Computed values

| Crystal | Functional | Remark | Distance to the nearest Ru atom (at its lowest site) [Å] | Height above the clean surface's outermost atom (at its lowest site) [Å] | Bader charge (at its lowest site) [e] | Magnitude of its Hirshfeld spin moment (at its lowest site) [μB] |
|---|---|---|---|---|---|---|
| isolated Ru adatom on Ru(0001) with 0.25 ML of Ir substituted into the surface layer | r2SCAN+rVV10 | functionals disagree on its spin; the added element's arrangement is assumed | 2.38 | 1.70 | 0.03 | 1.25 |